First-principles data

MoP (space group P-6m2), migration of the O interstitial, highest-energy transition state of (001) in-plane migration, O with 1 P and 2 Mo neighbors
functional: r2SCAN
d_min(O-P): 1.57 angstrom
d_min(O-Mo): 2.00 angstrom
distance from O to the nearest ideal P lattice site: 1.23 angstrom
O hop length: 2.02 angstrom